We ran DFT-PBE on Cu₇Zn (P2/m, #10) (biaxially strained by -0.8% in the (001) plane) and found that its lattice constant a is 4.430 Å, its lattice constant b is 2.581 Å, its lattice constant c is 8.616 Å, its density is 8.732 g/cm³, its mean distance to the nearest neighbour is 2.560 Å and its shortest distance from Cu to its first shell of neighbours is 2.556 Å.